Computed values

beta-Si<sub>3</sub>N<sub>4</sub> (P6<sub>3</sub>/m), Mg atom occupying a Si lattice site, Cs geometry, charge q = -1 by PBEsol at r²SCAN's lattice → mean Mg–N distance (defect Mg to 3 N neighbours) 1.928 angstrom